DFT results

Formula	Symmetry	Theory	Remark	Energy of mixing from ZnSnS3 and ZnGeS3 in the R3c structure [meV/atom]
rhombohedral Zn2SnGeS6	R3	revTPSS	doubtful: it includes the strain energy of another functional's geometry	5.769